DFT results

reaction MoCl5(NiPr2)(g) → MoCl4(NiPr2)(g) + Cl(g) by r2SCAN-D4//ωB97X-D3(BJ) (remark: not checked against measurements) -> bond dissociation energy at 0 K 1.26 eV
Hf(0001)/w-Zn0.67Mg0.33O(0001)/Hf(0001) junction in short circuit, 8 cation planes thick, ordered alloy with zigzag chains of the rarer cation, hcp Hf strained to fit the film, single domain, at the interface that the polarization points toward by r2SCAN+rVV10 (remark: not checked against measurements; an interface reacted; the film reconstructed here) -> areal density of contacts from the film's O to the electrode's Hf 55.1 per nm², shortest length of contacts from the film's O to the electrode's Hf 2.07 Å, mean length of contacts from the film's O to the electrode's Hf 2.23 Å, areal density of contacts from the film's Zn to the electrode's Hf 22.0 per nm², shortest length of contacts from the film's Zn to the electrode's Hf 2.88 Å, mean length of contacts from the film's Zn to the electrode's Hf 2.90 Å
single Rh adatom on bare hexagonal La2O3(0001), unreacted adsorbed state by rev-vdW-DF2 (remark: the same calculation in r2SCAN+rVV10 missed its lab check) -> binding energy against the free atom (positive if bound) 2.67 eV
4H-carborundum in P6_3mc, aluminum at the carbon position, quasi-cubic (k) C site, total magnetic moment 1 μB for q = +2 and 2 μB for q = +1, metastable configuration for q = +1 by HISS (remark: the same atoms are lower as another defect; the spin is unsure; other motions may carry the capture; such barriers missed their lab check, and real ones can be far lower) -> Marcus capture barrier (hole capture at charge +1) 0.02 eV
wurtzite gallium mononitride, cadmium at the gallium position next to the beryllium interstitial, lowest formation energy configuration for each q by hybrid DFT (HSE06) (remark: not checked against measurements) -> change in formation energy at a hydrostatic volume change of -1.5% (charge +1, Fermi level at the valence band top) 268 meV, change in formation energy at a hydrostatic volume change of +1.5% (charge +1, Fermi level at the valence band top) -262 meV, change in formation energy at -2% biaxial strain in the (001) plane (charge +1, Fermi level at the valence band top) 507 meV, change in formation energy at +2% biaxial strain in the (001) plane (charge +1, Fermi level at the valence band top) -365 meV, change in formation energy at -1% strain under uniaxial stress along [100] in the most favourable orientation (charge +1, Fermi level at the valence band top) 101 meV, change in formation energy at +1% strain under uniaxial stress along [100] in the most favourable orientation (charge +1, Fermi level at the valence band top) -60 meV
dicopper oxide in Pn-3m, zinc at the copper position next to the hydrogen interstitial, lowest formation energy configuration for each q by hybrid DFT (HSE06) (remark: the supercell may bias an open shell's anisotropy; a charge isn't stable at this strain; not checked against measurements) -> change in formation energy at a hydrostatic volume change of -1.5% (charge -1, Fermi level at the valence band top) -33 meV, change in formation energy at a hydrostatic volume change of +1.5% (charge -1, Fermi level at the valence band top) 11 meV, change in formation energy at +2% biaxial strain in the (001) plane in the most favourable orientation (charge -1, Fermi level at the valence band top) -180 meV, change in formation energy at -1% strain under uniaxial stress along [110] in the most favourable orientation (charge -1, Fermi level at the valence band top) -53 meV, change in formation energy at +1% strain under uniaxial stress along [110] in the most favourable orientation (charge -1, Fermi level at the valence band top) -50 meV
diamond cubic elemental silicon in Fd-3m, tellurium-vacancy complex, lowest formation energy configuration for each q by hybrid DFT (HSE06) (remark: the spin is unsure) -> relaxation volume (charge 0) -4.1 Å³, slope of the formation energy with tensile biaxial strain in the (001) plane (charge 0) 31 meV/%, slope of the formation energy with tensile strain under uniaxial stress along [110] (charge 0, minimum over orientations) -7 meV/%, slope of the formation energy with tensile strain under uniaxial stress along [110] (charge 0, maximum over orientations) 36 meV/%
interstitial O near the interface of amorphous Al2O3 on amorphous InGaZn4O7, 6.4 Å into the amorphous InGaZn4O7 from interface 2, bonded to 3 In at charge 0, bonded to 3 In at charge -2 by TASK (remark: one site in one model; a metastable level in HSE06; the glass itself may hold the carrier; includes a wider rearrangement of the stack; not converged with the cell's size; its depth differs with its charge; the same calculation in HSE06 missed its lab check) -> transition level above valence band of amorphous InGaZn4O7 (-1/-2) 0.51 eV